Calculated properties

Formula; Space group; Method; Result
In2BaTe4; Cccm, no. 66; r²SCAN+rVV10 shifted to the HSE06 gap; "refractive index along the a axis at 589 nm 3.39; refractive index n_b at 589 nm 3.01; c-axis refractive index at 589 nm 3.02"
TiNaK2F6; Immm, no. 71; r²SCAN+U; total magnetic moment per atom 0.10 μ_B/atom
WPt2Zn; P4/mmm; DFT-r2SCAN; "imaginary part of the dielectric constant due to interband transitions at 0.5 eV 60; imaginary part of the dielectric constant due to interband transitions at 0.75 eV 46; imaginary part of the dielectric constant due to interband transitions at 1 eV 44; imaginary part of the dielectric constant due to interband transitions at 1.25 eV 34; imaginary part of the dielectric constant due to interband transitions at 1.5 eV 29; imaginary part of the dielectric constant due to interband transitions at 2 eV 19"
BeZnSe2; Pmn2_1, no. 31; DFT-r2SCAN; V/N 19.9 Å^3/atom